DFT results

## tetragonal HfNiZn<sub>5</sub> (space group P4/mmm, #123)
r2SCAN results
states at the Fermi level per eV per atom of its element (Hf 5d): 0.97
states at the Fermi level per eV per atom of its element (Ni 3d): 0.38
states at the Fermi level per eV per atom of its element (Zn 3d): 0.009

## monoclinic Na<sub>2</sub>LiMn(CO<sub>3</sub>)(PO<sub>4</sub>) (space group P2<sub>1</sub>/m, #11)
r²SCAN+U results
net moment: 0.00 μB/atom

## Pd2AuGa (space group Fmmm)
r2SCAN results
resistivity times mean free path along worst axis: 48.8 ×10⁻¹⁶ Ω m²

## rhombohedral ScHf<sub>2</sub>Ni<sub>9</sub> (space group R-3m, #166)
r2SCAN results
electrons per atom (filled shells, Sc 3d): 1.8
band centre from the Fermi level (filled shells, Sc 3d): -2.33 eV
electrons per atom (filled shells, Hf 5d): 3.2
band centre from the Fermi level (filled shells, Hf 5d): -2.96 eV
electrons per atom (filled shells, Ni 3d): 8.8
band centre from the Fermi level (filled shells, Ni 3d): -2.13 eV

## C17H16O2 (space group P21)
r²SCAN+rVV10 results
hole mass (along b): 9.3 m_e
hole mass (normal to the bc plane): 38 m_e

## orthorhombic RhZn<sub>2</sub> (space group Cmcm, #63)
r2SCAN results
absorption of a small sphere in water (400 to 700 nm): 18 μm²/μm³
absorption of a small sphere in water (700 to 1350 nm): 4.6 μm²/μm³

## SnGeO3 (space group R-3)
r2SCAN results
mean Bader basin volume (Sn): 23.9 Å³
mean Bader basin volume (Ge): 8.0 Å³
mean Bader basin volume (O): 15.5 Å³

## tetragonal Sc<sub>2</sub>MgBi (space group P4/mmm, #123)
r2SCAN results
net moment: 0.00 μB/atom

## hexagonal ordered LaI<sub>1.5</sub>Cl<sub>1.5</sub> (space group P-6, #174)
r²SCAN+rVV10 results
energy above hull: 22 meV/atom
cohesive energy: 4.40 eV/atom
density: 5.00 g/cm³
formation energy with spin-orbit coupling: -2.297 eV/atom

## orthorhombic CuNi<sub>2</sub>Se<sub>4</sub> (space group Cmmm, #65)
r2SCAN results
nearest neighbours (Ni–Se): 2.35 Å
nearest neighbours (Cu–Se): 2.37 Å

## cubic TiMnFeSb (space group F-43m, #216)
r²SCAN+SOC results
orbital moments (spins along a, Ti): -0.012 μB
orbital moments (spins along a, Mn): 0.031 μB
orbital moments (spins along a, Fe): 0.058 μB
orbital moments (spins along a, Sb): -0.004 μB

## monoclinic Na<sub>3</sub>LiCuTeO<sub>6</sub> (space group C2, #5)
r²SCAN+U results
mean Bader charge (Na): 0.87 e
mean Bader charge (Li): 0.90 e
mean Bader charge (Cu): 1.19 e
mean Bader charge (Te): 3.35 e
mean Bader charge (O): -1.34 e

## monoclinic Mg<sub>2</sub>InBi (space group P2<sub>1</sub>/m, #11)
r²SCAN+rVV10 results
bulk modulus: 42 GPa

## triclinic NiGa<sub>2</sub>Se<sub>4</sub> (space group P1, #1)
r²SCAN shifted to the HSE06 gap results
calculated onset above band gap: 0.08 eV
onset of direct absorption at 10 per μm: 2.09 eV
direct absorption at 589 nm: 11 per μm
efficiency of an ideal solar cell 0.5 μm thick by direct absorption: 22.3 %

## Ni5Si (space group C2/m)
r2SCAN results
elastic constant (C44): 133 GPa
elastic constant (C55): 79.7 GPa
elastic constant (C66): 133 GPa
elastic constant (C15): 44.6 GPa
elastic constant (C25): 6.0 GPa
elastic constant (C35): -47.1 GPa

## trigonal NiPtBi (space group P-3m1, #164)
r²SCAN+rVV10 results
states at the Fermi level per eV per atom of its element (Ni 3d): 0.98
states at the Fermi level per eV per atom of its element (Pt 5d): 0.29
states at the Fermi level per eV per atom of its element (Bi 6s): 0.027
states at the Fermi level per eV per atom of its element (Bi 6p): 0.37

## BaScBi (space group I4/mmm)
r²SCAN+rVV10 results
bulk modulus: 38 GPa

## CsHoZnTe3 (space group Cmcm)
r²SCAN+rVV10 shifted to the HSE06 gap results
refractive index at long wavelengths: 2.53
electronic permittivity: 6.41
refractive index at 589 nm: 2.81
birefringence at long wavelengths: 0.170
birefringence at 589 nm: 0.318
onset of direct absorption at 1 per μm: 2.25 eV

## orthorhombic YbNiGa<sub>4</sub> (space group Cmcm, #63)
r2SCAN results
absorption of a small sphere in water (400 to 700 nm): 12 μm²/μm³
absorption of a small sphere in water (700 to 1350 nm): 3.6 μm²/μm³

## orthorhombic Hf<sub>4</sub>AlN<sub>2</sub> (space group Cmcm, #63)
r2SCAN results
plasma frequency: 3.36 eV
rms Fermi velocity: 4.31 ×10⁵ m/s
resistivity times mean free path: 19.6 ×10⁻¹⁶ Ω m²
lowest plasma frequency: 2.30 eV
highest plasma frequency: 4.64 eV
resistivity times mean free path along best axis: 11.1 ×10⁻¹⁶ Ω m²

## orthorhombic Eu<sub>2</sub>SiN<sub>3</sub> (space group Cmce, #64)
r2SCAN results
nearest neighbours (Si–N): 1.73 Å
nearest neighbours (Eu–N): 2.45 Å

## orthorhombic Ba<sub>4</sub>PtF (space group Cmcm, #63)
r2SCAN results
elastic constant (C44): 13.5 GPa
elastic constant (C55): 8.0 GPa
elastic constant (C66): 5.0 GPa

## Cs2AgHgCl6 (space group I4/mmm)
r²SCAN+rVV10 results
calculated least direct gap: 0.33 eV
calculated band gap with spin-orbit coupling: 0.17 eV

## ZrCrPt14 (space group P4/mmm)
r2SCAN results
calculated band gap with spin-orbit coupling: 0.00 eV

## perovskite TlCoF<sub>3</sub>
r²SCAN+U results
bulk modulus: 85 GPa

## orthorhombic Hg·NH<sub>3</sub> (space group Aem2, #39)
r²SCAN+rVV10 results
daylight through a 10 nm film: 35 %
width of hyperbolic range: 0.76 eV
mean interband ε2 from 800 to 2500 nm: 3.0

## Sr2Zn5Sn3 (space group P4mm)
r2SCAN results
volume: 23.2 Å³/atom

## monoclinic Au<sub>9</sub>Sn (space group C2/m, #12)
r2SCAN results
mean Bader basin volume (Au): 18.2 Å³
mean Bader basin volume (Sn): 16.8 Å³

## UK₂Cl₆ (space group P1̄, #2)
r²SCAN+U results
distance to the next valence band of its spin: 0.04 eV
distance to the valence top of the other spin: 1.49 eV

## cubic YAg<sub>3</sub>Pd<sub>4</sub>O<sub>12</sub> (space group Im-3, #204)
r2SCAN results
mean Bader charge (Ag): 1.09 e
mean Bader charge (Y): 2.30 e
mean Bader charge (Pd): 1.38 e
mean Bader charge (O): -0.92 e

## Pd2Ag2AuIn2 (space group C2/m)
r2SCAN results
reflectance (450 nm): 55 %
reflectance (550 nm): 59 %
reflectance (633 nm): 70 %
reflectance (650 nm): 72 %

## tetragonal ordered Ba<sub>0.5</sub>Sr<sub>0.5</sub>ZnBi<sub>2</sub> (space group I4mm, #107)
r²SCAN+rVV10 results
field gradient Vzz (Ba): 0.57 ×10²¹ V/m²
field gradient's asymmetry (Ba): 0.00
quadrupole coupling size (Ba): 3.23 MHz
highest NQR line (Ba): 1.61 MHz
field gradient Vzz (Sr): 0.87 ×10²¹ V/m²
field gradient's asymmetry (Sr): 0.00